When the etch step (*Si)2(*SiH)Si• + CF3I(g) → (*Si)2(*SiH)SiI + CF3(g) (the dangling bond taking I from CF3I) on (100) silicon with a 2×1 dimer reconstruction and every dimer atom singly H-terminated (1.18 nm² cell) is calculated with r2SCAN+rVV10 (remark: for a side route, as the step probably has no barrier), the Si-I distance at the transition state (a bond that the reaction forms) is 2.83 Å and the iodine–carbon separation in the transition state for the bond that breaks is 2.32 Å.